First-principles data

Ac4N2O2BrCl (space group Cm) by r2SCAN => mean separation ⟨d⟩ between chlorine and its 18 closest neighbors 3.808 Å, mean separation ⟨d⟩ between bromine and its 18 closest neighbors 3.811 Å